DFT results

Crystal & Symmetry & Case & Functional & Remark & Result & experiment \\
\hline
N on O's site in amorphous Ga2O3 & - & - & r2SCAN meta-GGA & a learned potential made the glass; not checked against measurements, and a related check on crystals missed; a single hole may be bound too weakly & spread (1σ) of the +1/0 defect transition level over sites 0.50 eV; spread (1σ) of the 0/-1 defect transition level over sites 0.22 eV; SD over sites of the (+1/0) CTL above the VBM 0.52 eV; SD over sites of the (0/-1) CTL above the VBM 0.25 eV & - \\
aqueous cleavage of the Si-O bond of Si(OH)3-OCH3 (a cluster model of deposited SiO2) by HF2⁻ & - & 3 further explicit waters, etchant at 1 mol/L, associative path & ωB97M-V/SMD//B3LYP-D4 & this method missed its lab check & reactant-complex free energy at 25 °C, referenced to the free reactants 6.8 kJ/mol; activation free energy ΔG‡ from the isolated reactants to TS1 at 25 °C (H transfer with formation of the Si-F bond) 38.7 kJ/mol; G$_{rel}$ of the 1st intermediate (adduct, T = 25 °C, referenced to separated reactants) 21.1 kJ/mol; ΔG(separated reactants → TS2) at 25 °C (H transfer) 54.4 kJ/mol; free energy of intermediate 2 (an adduct) with respect to the isolated reactants at 25 °C 13.6 kJ/mol; ΔG(TS3, Si–O cleavage) vs. separated reactants at 25 °C 16.1 kJ/mol & - \\
second transition state in the aqueous cleavage of the Ge-N bond of Ge(OH)3-NH2 (a cluster model of the oxidised surface of a nitride of Ge) by HCl & - & 3 further explicit waters, etchant at 1 mol/L, its parts already together, associative path; at this point: Ge-N breaks & ωB97M-V/SMD//B3LYP-D4 & - & Ge–N(leaving group) Wiberg bond index 0.10; IAO atomic charge at the Ge centre 1.60 e; IAO atomic charge on the departing N atom -0.84 e & - \\
gaseous Rh(NH2)(OAc)2 & - & name: bis(acetato)(amido)rhodium & binary-encounter-Bethe (BEB) theory on Hartree-Fock orbitals with an ωB97M-V threshold & not checked against measurements; its ionization threshold is unsure; Hartree-Fock's electronic state may differ from DFT's & maximum total electron ionization cross section σ$_{max}$ 20.7 Å²; electron energy at the peak of the ionisation cross section 90 eV & - \\
antipolar orthorhombic (Pbca) HfO2 with Gd on 12.5% of the cation sites and Ta on 12.5% of the cation sites & - & stress-free, one quasi-random Hf24Gd4Ta4O64 cell & DFT (PBEsol) & not checked against measurements & ΔE vs. Pca2_1 -12.0 meV per formula unit & - \\
amorphous In-Ga-Zn-O (In:Ga:Zn = 4:1:1) & - & In atom (bonded to 6 O at 2.06 to 2.43 Å) (the higher in coupling of 2 such), defect-free, quenched sample 3 & LAK on r2SCAN geometries & such values missed their lab check, which had only other elements; a learned potential made the glass & C_Q(¹¹⁵In) 315 MHz & - \\
the reaction CH3CH2OH* → CH3CHOH* + H* on Rh(111) precovered with 9.9 CO per nm² & - & 1.01 nm² cell & rev-vdW-DF2 & this method missed its lab check on clean surfaces' barriers; the barrier may be too high, as the path starts above the reactants' lowest state; the barrier may be too low, as DFT didn't follow the whole path & E$_{TS}$ − E$_{IS}$, with the adsorbed reactant as initial state 0.63 eV & - \\
monoclinic HfO2 & P21/c & F on O's site next to a vacancy of O, on the O site with 4 Hf neighbours at a mean 2.20 Å and the O site with 3 Hf neighbours at a mean 2.08 Å, net spin 0 μB at charge +1 and 1 μB at charge 0 & r2SCAN meta-GGA & - & mass-weighted displacement ΔQ between charge states +1 and 0 2.35 amu^½ Å; largest single-atom relaxation between charge states +1 and 0 0.12 Å & - \\
Al(CH3)Br2 adsorbed on Al-terminated Al3Ti(110) & - & - & rev-vdW-DF2 & this method missed its lab check & adsorption energy, with more negative values meaning stronger binding -1.87 eV; E$_{form}$ using solid Al and HBr, CH$_{4}$ and H$_{2}$ gases as references -3.38 eV & - \\
amorphous SiO$_{2}$ with 4.1 OH per 100 Å² of surface & - & reaction O-[C4H12NSi]* + MoOF4 → O-MoOF3* + [C4H12NSi]F at a full inhibitor layer of bis(dimethylamino)dimethylsilane (bound by SiMe2(NMe2)2 + H* → SiC4H12N* + C2H7N; 2.1 per nm²), less one molecule per cell,, 1.45 nm² cell, gas at 10 Pa & transition-state theory on optB88-vdW//r2SCAN+rVV10 & not checked against measurements; an unconfirmed saddle; one patch of a glass that a learned potential made; the reference layer relaxed to a lower form; the slab has a lower form; with estimated vibrations & base-10 logarithm of the per-site net rate in s⁻¹ at 250 °C, assuming no competing reactions -4.9; base-10 logarithm of the per-site net rate in s⁻¹ at 400 °C, assuming no competing reactions -4.0; base-10 logarithm of the per-site net rate in s⁻¹ at 550 °C, assuming no competing reactions -3.3 & - \\
zinc blende Si$_{0.5}$Ge$_{0.5}$ & - & Na$_{\mathrm{i}}$, an ordered alloy, in the lowest form on its migration path & HSE06 hybrid DFT & not checked against measurements & V$_{rel}$ (q = +1, E$_{F}$ = VBM) 15.9 Å³; relaxation volume (charge state +1, electron reservoir at the CBM) 13.1 Å³ & - \\
aqueous conversion of [Bi(C3H4N2)(H2O)7]³⁺ (square antiprismatic, singlet, ligand bound by 1 ring N, protonated at ring N) to [Bi(C3H4N2)(H2O)5]³⁺ (pentagonal pyramidal, singlet, ligand bound by 1 ring N, protonated at ring N) & - & balanced by liquid water; ligand, in any protonation state: imidazole & ωB97M-V/SMD//B3LYP-D4 with 12 explicit outer waters and a learned potential's vibrations & not checked against measurements; unsure by about 10 kJ/mol & ΔG° at 25 °C 24.0 kJ/mol & - \\
β-Si$_{3}$N$_{4}$(0001) surface with 6.0 NH$_{2}$ and 6.0 NH groups per nm² & - & C atom (in C5H7O2, which has no bond to the surface; bonded to H and 2 C) of reacted acetylacetone (enol) (split into C5H7O2 (with no bond to the surface) and H (on N)), coverage 0.67 per nm² & r2SCAN+rVV10 & other products may be lower & bond length d(C-H) 1.08 Å; bond distance R(C–C) 1.41 Å; height above the topmost non-hydrogen atom of the adsorbate-free surface 3.1 Å & - \\
single gas-phase pair of neutral Te and Lu atoms & - & lowest electronic state found, spin-unrestricted & scalar-relativistic PBE0 & unlike r2SCAN's & net unpaired electron count at an internuclear distance of 1 Å 1 & - \\
CH$_{2}$C(CH)O(ads) on Pt(111) & - & - & rev-vdW-DF2 & - & d$_{min}$(C–Pt), adsorbate C to surface Pt 2.06 Å; intra-adsorbate C–H bond length 1.10 Å; length of the longest C-C bond within the adsorbed species 1.51 Å; intra-adsorbate C–O bond length 1.22 Å & - \\
one additional O atom incorporated in an amorphous TiSi matrix & - & in one cell, at the most stable site, with nearby atoms Ti 1.94, Ti 1.98, Ti 1.99, Ti 2.02 Å away & r2SCAN meta-GGA & a learned potential made the glass & wavenumber of the lowest of three localised oxygen modes in a rigid host 398 1/cm; middle of the three O normal-mode frequencies in a rigid host 426 1/cm; vibrational frequency ν$_{max}$ of O (highest of 3 modes, fixed host) 574 1/cm & - \\
anatase titanium dioxide & I4$_{1}$/amd & Sn$_{\mathrm{Ti}}$, charge 0, atom: O with 2 Ti at 1.96 Å and 1 Sn at 2.06 Å, 2.1 Å from the defect & r2SCAN ΔSCF & such values missed their lab check & O 1s XPS chemical shift relative to the defect-free host -0.01 eV; O 1s initial-state CLS vs. defect-free bulk -0.14 eV; final-state term of the O 1s CLS (referenced to the defect-free bulk) 0.13 eV & - \\
sphalerite-type AlN with Ga occupying 66.7% of the cation sublattice & - & stress-free, one quasi-random Ga32Al16N48 cell & r2SCAN+rVV10 & - & lattice parameter a 4.448 Å & - \\
single gas-phase pair of neutral Xe and Re atoms & - & lowest electronic state found, relative to the separate atoms & scalar-relativistic LDA & not checked against measurements & pair interaction energy at an interatomic distance of 0.4 Å 8599.2 eV; pair interaction energy at an interatomic distance of 0.45 Å 5959.6 eV; pair interaction energy at an interatomic distance of 0.5 Å 4276.5 eV; pair interaction energy at an interatomic distance of 0.6 Å 2362.6 eV; pair interaction energy at an interatomic distance of 0.7 Å 1360.5 eV; pair interaction energy at an interatomic distance of 0.8 Å 808.2 eV & - \\
the gas-phase ion-pair formation e⁻ + Nb(NH2)3 → Nb(NH2)2⁺ + NH2⁻ + e⁻ & - & - & CCSD(T)//ωB97X-D3(BJ) & not checked against measurements & reaction threshold energy from thermochemistry at 0 K 9.58 eV & - \\
elementary step CH$_{3}$N* + * → CH$_{2}$N* + H* on Mo$_{3}$Si(110) with Si termination & - & - & rev-vdW-DF2 & not checked against measurements & reaction energy E$_{rxn}$, non-interacting separate adsorbates 0.51 eV & - \\
SiGe (F-43m) at 6.25% P occupancy of the Ge site (1.5×10²¹ P atoms per cm³) & - & ordered alloy, periodic array of neutral dopants, at the undoped r2SCAN lattice, no spin-orbit coupling & TASK on r2SCAN geometries & not checked against measurements & carrier group velocity at the Fermi surface divided by that of the pristine host band, corrected for the array's zone folding 0.98; retained spectral weight (unfolded band, Fermi surface) 94 %; proportion of the band's wavefunction weight on P sites at E = E$_{F}$ 6.9 %; fraction of the band on the replaced host atom prior to doping, at the Fermi surface 3.2 % & - \\
Zr3Si & P42/n & - & rev-vdW-DF2 & - & formation energy from the elements -0.57 eV atom⁻¹ & formation enthalpy -52 kcal/mol (single crystal, 298.15 K) \\
HCN(ads) → CN(ads) + H(ads) on TiSi(210) (Si termination, b < c < a setting) & - & - & harmonic transition-state theory on RPBE//rev-vdW-DF2 & - & log10 of the forward rate constant in s⁻¹ at 200 °C 3.9; log10 of the forward rate constant in s⁻¹ at 300 °C 5.6; log10 of the forward rate constant in s⁻¹ at 400 °C 6.7; log10(k$_{rev}$/s⁻¹) at 300 °C, per site at unit coverages 7.6; log10 of the reactive uptake coefficient per gas-surface collision at T = 300 °C -3.7 & - \\